Calculated properties

According to r2SCAN+rVV10, atomic O adsorbed on β-Si3N4(0001) with 6.0 Si-H and 6.0 NH per nm² (coverage 0.67 per nm², reacted: OH (with H from the surface, on Si)) (remark: not checked against measurements; other products may be lower) has a ΔE_ads, reactive, from the gas phase (exothermic < 0) of -6.53 eV.

At the r2SCAN+rVV10 level, NH3 adsorbed on hydroxylated α-Al2O3(0001), with 5.1 terminal OH and 5.1 bridging OH per nm² (coverage 0.73 per nm², reacted: NH4 (with H from the surface, unbound)) (remark: not checked against measurements; other products may be lower) shows a ΔE_ads, reactive, from the gas phase (exothermic < 0) of -1.87 eV.